compound & symmetry & case & theory & remark & result & measured \\
\hline
AuInGe$_{2}$O$_{6}$ & R3, no. 146 & - & SevenNet-0 (machine-learned potential) & - & VRH shear modulus G 46.81 GPa; E$_{VRH}$ 122.7 GPa; C$_{11}$ 225.5 GPa; C$_{12}$ 109.2 GPa; C$_{13}$ 52.67 GPa; C$_{33}$ 140.1 GPa & - \\
C40 CrSi$_{2}$ & - & -2.4% [0001] uniaxial strain & PBE0-1/3 & - & calculated minimum direct energy gap 2.925 eV & unstrained CrSi2 (P6222): smallest direct gap = 0.67 eV (optical absorption) \\
Cd3ZnSeTe3 & R3m & -0.75% biaxial strain in the (10-10) plane & HSE06 & - & calculated minimum direct energy gap 1.271 eV; strain energy per atom 0.813 meV atom⁻¹; direction-averaged in-plane stress σ$_{ip}$ (positive for tension) -0.542 GPa & - \\
Sc$_{4}$HfAg & P4/mmm, no. 123 & - & PBEsol & without LO-TO splitting & ω$_{max}$(Γ) 192 cm⁻¹ & - \\